First-principles data

transition-state theory on HSE06-D3(BJ)//r2SCAN+rVV10 run on amorphous SiO2 with 4.1×10¹⁴ OH/cm², reaction [C4H12NSi]* + Ru(cymene)(chd) → [C4H12NSi]Ru(cymene)* + chd (Ru(cymene)(chd) = (1,3-cyclohexadiene)(p-cymene)ruthenium) at a full inhibitor layer of bis(dimethylamino)dimethylsilane (bound by SiMe2(NMe2)2 + H* → SiC4H12N* + C2H7N; 2.1 per nm²), 1.45 nm² cell, gas at 10 Pa (remark: not checked against measurements; no saddle was found; one patch of a glass that a learned potential made; the products lie above the transition state; the slab has a lower form; with estimated vibrations) finished: log10 of the fraction of impinging molecules that react at 250 °C = -26.6
r2SCAN+rVV10 run on TiN(100) (clean surface), reaction [C6H6N]* + SiH3(NSi2H6) → NSi2H6* + [C6H6N]SiH3* at a full inhibitor layer of aniline (bound by aniline → C6H6N* + ½ H2; 4.5 per nm²), less one molecule per cell,, 1.78 nm² cell (remark: not checked against measurements) finished: ΔE, separated reactants → adsorbed products = -0.18 eV
rev-vdW-DF2//r2SCAN+rVV10 run on clean Cu(111), SiH3(NSi2H6) adsorbed on a full inhibitor layer of butanethiol (bound by BuSH → C4H9S* + ½ H2; 6.1 per nm²), less one molecule per cell,, 1.48 nm² cell (remark: not checked against measurements) finished: molecular adsorption energy (negative if bound) = -0.41 eV
transition-state theory on optB88-vdW//r2SCAN+rVV10 run on amorphous WO3 slab with a surface OH density of 4.1 per nm², modeling the native oxide on tungsten, reaction C6H11O* + H2O → C6H12O + OH* at a full inhibitor layer of 3-hexyne (bound by hexyne + H* → C6H11*; 2.7 per nm²), 1.46 nm² cell, gas at 10 Pa (remark: r2SCAN+rVV10 missed its lab check on layers' densities and losses; one patch of a glass that a learned potential made; the loss may only thin the layer) finished: log10 of the site-normalized net reaction rate in s⁻¹ at 150 °C, with competing channels neglected = -12.9, log10 of the site-normalized net reaction rate in s⁻¹ at 250 °C, with competing channels neglected = -10.4, log10 of the site-normalized net reaction rate in s⁻¹ at 350 °C, with competing channels neglected = -8.7, log10 of the site-normalized net reaction rate in s⁻¹ at 450 °C, with competing channels neglected = -7.5
transition-state theory on r2SCAN+rVV10 run on clean Co(0001), reaction Ru(chd)(CO)3 → Ru(chd)(CO)2* + CO* (Ru(chd)(CO)3 = tricarbonyl(1,3-cyclohexadiene)ruthenium), 0.84 nm² cell, gas at 10 Pa (remark: this method missed its lab check on sticking probabilities; a lower path may exist; a structure isn't fully relaxed) finished: log10 of the site-normalized net reaction rate in s⁻¹ at 150 °C, with competing channels neglected = 4.2, log10 of the site-normalized net reaction rate in s⁻¹ at 250 °C, with competing channels neglected = 4.1, log10 of the site-normalized net reaction rate in s⁻¹ at 350 °C, with competing channels neglected = 4.1, log10 of the site-normalized net reaction rate in s⁻¹ at 450 °C, with competing channels neglected = 4.0
transition-state theory on HSE06-D3(BJ)//r2SCAN+rVV10 run on amorphous Al2O3 slab terminated by 7.2 F per nm², reaction F* + HfCl4 → Cl* + HfFCl3 at a full inhibitor layer of aniline (bound by aniline → aniline*; 0.9 per nm²), 1.11 nm² cell, gas at 10 Pa (remark: not checked against measurements; in the adsorbed product the ligand only bridges to the surface; one patch of a glass that a learned potential made; the slab has a lower form; with estimated vibrations) finished: log10 of the site-normalized net reaction rate in s⁻¹ at 150 °C, with competing channels neglected = 2.4, log10 of the site-normalized net reaction rate in s⁻¹ at 250 °C, with competing channels neglected = 4.1, log10 of the site-normalized net reaction rate in s⁻¹ at 350 °C, with competing channels neglected = 4.0
transition-state theory on optB88-vdW//r2SCAN+rVV10 run on clean W(110), reaction CHO2* + H2 → HCOOH + H* at a full inhibitor layer of HCOOH (bound by HCOOH → CHO2* + ½ H2; 7.4 per nm²), 1.48 nm² cell, gas at 10 Pa (remark: r2SCAN+rVV10 missed its lab check on layers' densities and losses; a higher saddle may lie on the way; the loss may only thin the layer) finished: log10 of the site-normalized net reaction rate in s⁻¹ at 150 °C, with competing channels neglected = -16.0, log10 of the site-normalized net reaction rate in s⁻¹ at 250 °C, with competing channels neglected = -11.5, log10 of the site-normalized net reaction rate in s⁻¹ at 350 °C, with competing channels neglected = -8.4, log10 of the site-normalized net reaction rate in s⁻¹ at 450 °C, with competing channels neglected = -6.3
transition-state theory on r2SCAN+rVV10 run on aminated monoclinic HfO2(001), with 3.8 bridging NH2 and 3.8 bridging OH per nm², tetrakis(dimethylamido)hafnium adsorbed, 1.06 nm² cell, gas at 10 Pa (remark: not checked against measurements; crowded by its periodic images; the slab has a lower form) finished: log₁₀ of the equilibrium fractional surface coverage of the undissociated molecule at 250 °C, reactions excluded = -6.3
transition-state theory on rev-vdW-DF2//r2SCAN+rVV10 run on hydroxylated hexagonal La2O3(0001), with 10.0 OH per nm², tetrakis(dimethylamido)hafnium adsorbed on a full inhibitor layer of butanethiol (bound by BuSH + OH* → C4H9S* + H2O; 5.8 per nm²), less one molecule per cell,, 1.20 nm² cell, gas at 10 Pa (remark: not checked against measurements; the slab has a lower form; the surface has many forms, and lower ones may exist; with estimated vibrations) finished: log₁₀ of the equilibrium fractional surface coverage of the undissociated molecule at 250 °C, reactions excluded = -10.1
r2SCAN+rVV10 run on clean Ru(0001), reaction HfCl4 → HfCl3* + Cl* at a full inhibitor layer of butyltrihydroxysilane (bound by Si(nBu)(OH)3 → SiC4H11O3* + ½ H2; 5.1 per nm²), less one molecule per cell,, 1.57 nm² cell (remark: not checked against measurements; the reference layer relaxed to a lower form) finished: ΔE, separated reactants → adsorbed products = -1.61 eV
HSE06-D3(BJ)//r2SCAN+rVV10 run on Si(100)-(2×1), with one H on each dimer atom, carrying the product of MoOCl4 → MoOCl3* + Cl* (opening one of the surface's Si-Si bonds), reaction MoCl3(μ-O)* + H2 → MoHCl2(μ-O)* + HCl, 1.18 nm² cell (remark: not checked against measurements; a lower path may exist; the precursor's own reaction is doubtful) finished: transition-state energy relative to the adsorbed state = 1.06 eV, saddle-point energy relative to the isolated reactants = 0.98 eV, greatest barrier out of a local minimum on the reaction path = 1.24 eV
transition-state theory on optB88-vdW//r2SCAN+rVV10 run on (2×1)-reconstructed Si0.5Ge0.5(100) with each dimer atom capped by one H, tetrakis(ethylmethylamido)hafnium adsorbed, 1.22 nm² cell (remark: not checked against measurements; crowded by its periodic images; one random arrangement of the alloy) finished: activation energy for molecular desorption from the Arrhenius equation at 250 °C = 1.01 eV, 150 °C rate constant for desorption as the intact molecule, as log10(k/s⁻¹) = 7.4, 250 °C rate constant for desorption as the intact molecule, as log10(k/s⁻¹) = 9.7, 350 °C rate constant for desorption as the intact molecule, as log10(k/s⁻¹) = 11.3, 450 °C rate constant for desorption as the intact molecule, as log10(k/s⁻¹) = 12.4
r2SCAN+rVV10 run on amorphous RuO2 film on Ru(0001) bearing 3.8 OH/nm² (model of the native oxide on Ru), reaction O-H* + MoO2Br2 → O-MoO2Br* + HBr, 1.57 nm² cell (remark: one patch of a glass that a learned potential made) finished: partial charge of the reacting H atom at the transition state from Bader analysis = 0.32 e, partial charge of the reacting Mo atom at the transition state from Bader analysis = 2.53 e, partial charge of the reacting Br atom at the transition state from Bader analysis = -0.20 e
transition-state theory on r2SCAN+rVV10 run on amorphous Si2N2O with 1.7 NH2, 3.4 OH and 3.4 NH per nm², reaction N-H* + Ru(EtCp)2 → N-Ru(EtCp)* + EtCpH (Ru(EtCp)2 = bis(ethylcyclopentadienyl)ruthenium) at a full inhibitor layer of (dimethylamino)trimethylsilane (bound by SiMe3(NMe2) + H* → SiC3H9* + C2H7N; 2.5 per nm²), less one molecule per cell,, 1.18 nm² cell, gas at 10 Pa (remark: not checked against measurements; its edge-sharing tetrahedra may be unusually reactive; one patch of a glass that a learned potential made; the slab has a lower form; with estimated vibrations) finished: log10 of the prefactor of the reaction from the adsorbed state in s⁻¹ at 250 °C = 12.8, decadic logarithm of the rate coefficient in s⁻¹ for reaction out of the adsorbed state at 250 °C = -13.4
transition-state theory on r2SCAN+rVV10 run on hydroxylated monoclinic ZrO2(-111), with 4.5 bridging OH per nm², carrying the product of O-H* + RuCpEt(CO)2 → O-RuEt(CO)2* + CpH, reaction RuEt(CO)2* + H2 → RuH(CO)2* + C2H6, 1.33 nm² cell, gas at 10 Pa (remark: not checked against measurements; the reference surface relaxed to a lower form) finished: Ea,des of the gaseous product at 250 °C (Arrhenius) = 0.27 eV, log10 of the product desorption prefactor in s⁻¹ (250 °C) = 14.3, log10(k_des/s⁻¹) of the gaseous product at 250 °C = 11.7
transition-state theory on optB88-vdW//r2SCAN+rVV10 run on bare cubic TaN(100), distorted, reaction Ru(dmbd)(CO)3 → Ru(dmbd)(CO)2* + CO* (Ru(dmbd)(CO)3 = tricarbonyl(2,3-dimethylbutadiene)ruthenium), 1.54 nm² cell, gas at 10 Pa (remark: r2SCAN+rVV10 missed its lab check on sticking probabilities; a lower path may exist; a structure isn't fully relaxed; an unconfirmed saddle; includes a rearrangement of the surface; its electronic state is in doubt; the adsorbed molecule has a nearly broken bond; the ideal slab's distortion is peculiar to this cell; the product can fall back, so it assumes a further step that takes 1 s; with estimated vibrations) finished: log10 of the site-normalized net reaction rate in s⁻¹ at 150 °C, with competing channels neglected = -3.6, log10 of the site-normalized net reaction rate in s⁻¹ at 250 °C, with competing channels neglected = -2.8, log10 of the site-normalized net reaction rate in s⁻¹ at 350 °C, with competing channels neglected = -2.2, log10 of the site-normalized net reaction rate in s⁻¹ at 450 °C, with competing channels neglected = -1.8
transition-state theory on r2SCAN+rVV10 run on amorphous Si3N4, surface groups: 4.3 NH2/nm² + 4.3 NH/nm², MoO2Cl2 adsorbed on a full inhibitor layer of octylphosphonic acid (bound by OctPO3H2 + NH2* → PC8H18O3* + NH3; 4.3 per nm²), 1.16 nm² cell, gas at 10 Pa (remark: not checked against measurements; one patch of a glass that a learned potential made; the slab has a lower form; with estimated vibrations) finished: log₁₀ of the equilibrium fractional surface coverage of the undissociated molecule at 400 °C, reactions excluded = -10.5
transition-state theory on rev-vdW-DF2//r2SCAN+rVV10 (no better than guessing on published processes) run on bare (100) face of TiN vs. amorphous HfO2 with 6.7 OH per nm², initial uptake of tetrakis(tert-butoxo)hafnium with no inhibitor, precursor at 10 Pa (remark: this method missed its lab check on sticking probabilities; first steps on ideal surfaces, not a film's selectivity; one patch of a glass that a learned potential made; the limits are for a further step that takes 1 s or no time; this approach missed its lab check on selectivity; uptake on TiN(100) may be too high) finished: lower bound on log₁₀(r_TiN(100)/r_HfO2) at 350 °C = -7.0, upper limit of lg(R_TiN(100)/R_HfO2) at T = 350 °C = 0.3
r2SCAN+rVV10 run on amorphous MoO3 slab with a surface OH density of 4.1 per nm², modeling the native oxide on molybdenum, reaction Ru(EtCp)2 → C14H17Ru* + H* (by C-H scission, and then H2O leaves to the gas; Ru(EtCp)2 = bis(ethylcyclopentadienyl)ruthenium) at a full inhibitor layer of butanethiol (bound by BuSH + OH* → C4H9S* + H2O; 4.1 per nm²), less one molecule per cell,, 1.46 nm² cell (remark: one patch of a glass that a learned potential made) finished: partial charge of the reacting C atom at the transition state from Bader analysis = 0.65 e, partial charge of the reacting H atom at the transition state from Bader analysis = 0.31 e
rev-vdW-DF2//r2SCAN+rVV10 run on hydroxylated rutile SnO2(110) surface, terminal OH density 4.7 nm⁻² and bridging OH density 4.7 nm⁻², reaction O-H* + HfCp(NMe2)3 → O-Hf(C5H5)(NMe2)2* + HNMe2 (HfCp(NMe2)3 = (cyclopentadienyl)tris(dimethylamido)hafnium), 1.29 nm² cell (remark: not checked against measurements; sensitive to the slab's thickness) finished: ΔE, separated reactants → adsorbed products = -1.24 eV, net reaction energy with reactants and products at infinite separation = -0.92 eV, ΔE_rxn (separated reactants → separated products, surface annealed) = -0.93 eV, product desorption energy = 0.32 eV